| compound | space group | case | measured | functional | remark | result |
|---|---|---|---|---|---|---|
| Mo₄P₃As₅ | Cm | Oᵢ (q = 0), 36-atom supercell, elemental reference states | - | HSE06 | doubtful: it includes the strain energy of another functional's geometry | energy of formation -0.89 eV |
| TaMoReSe₆ | Cm | ultrathin sheet, 3-layer stack | - | optB88-vdW | - | cleavage energy Ecl 0.42 J/m² |
| Ga₆AlP₄As₃ | Imm2 | - | - | r2SCAN | - | unit-cell parameter a 3.921 Å; b-axis length 3.921 Å; c-axis length 38.82 Å |
| Hf₂Co₆B | Fm3̄m | (111) slab, t_film = 12.9 Å | - | r2SCAN | - | work function 4.75 eV |
| BaCuSn | P6₃/mmc | - | - | r2SCAN | - | unit-cell parameter a 4.506 Å; c-axis length 10.31 Å |
| TaSe4 | P4/mcc | (110) surface, 8.3 Å film | - | HSE06 | - | work function 4.06 eV |
| bismuth diselenide | C2/m | ultrathin sheet, 2-layer stack | - | HSEsol+SOC | - | CBM depth below vacuum 4.30 eV |
| In4AlP2Sb3 | Imm2 | (010) surface, 6.6 Å film | - | HSE06 | - | calculated bandgap 0.37 eV |
| rock salt silver fluoride | Fm3̄m | (001) slab, t_film = 7.3 Å | bulk AgF (Fm-3m): smallest direct gap = 4.63 eV (single crystal, direct transition at zone centre) | r2SCAN | - | calculated minimum vertical band gap 1.628 eV |
| YGaGe | P3m1 | (112̄0) slab, t_film = 8.2 Å | - | HSE06 | - | calculated bandgap 0.00 eV |
| Ti₂NbFe | Cmmm | - | - | r2SCAN | - | DOS within ~0.4 eV of EF 0.785 states/eV per atom; GH 59.32 GPa; aggregate Young's modulus Y (VRH) 158.9 GPa; Poisson's ratio from the Hill-averaged bulk and shear moduli 0.339; vL (polycrystal) 6.036 km/s; transverse sound velocity vt of the polycrystalline aggregate 2.976 km/s |
| Cu₂SiTe₄ | I4̄2m | V_Cu (q = 0), 35-atom supercell, elemental reference states | - | r2SCAN | - | energy of formation 0.96 eV |